Crystal & Symmetry & Case & Theory & Remark & Result \\
\hline
SiC & F-43m & boron on the carbon sublattice at the Si-core 90° Shockley partial dislocation, Burgers vector 1/6⟨112⟩, line along ⟨110⟩, glide plane (111), core structure: glide set, with the double-period reconstruction, one defect per 12.3 Å of line & r²SCAN & not checked against measurements & transition level above the bulk valence band (+1/-1, at the core) 1.12 eV; transition level above the bulk valence band (+1/0, in the bulk) 0.03 eV; transition level above the bulk valence band (0/-1, in the bulk) 0.42 eV \\
Si & Fd-3m & Mn on Si's site at the 90° Shockley partial, Burgers vector 1/6⟨112⟩, line along ⟨110⟩, glide plane (111), core structure: glide set, with the double-period reconstruction, one defect per 15.4 Å of line & r²SCAN & not checked against measurements & transition level above the bulk valence band (0/-1, at the core) 0.31 eV; transition level above the bulk valence band (+1/0, in the bulk) 0.17 eV; transition level above the bulk valence band (0/-1, in the bulk) 0.51 eV \\